monoclinic TaNbW₂S₇O (No. 8) / DFT (PBEsol) (remark: doubtful: the cell and its end members may not have kept one structure) / alloy formation enthalpy from the Cmm2 parent compounds TaNbW₂O₈ and TaNbW₂S₈: 45.10 meV atom⁻¹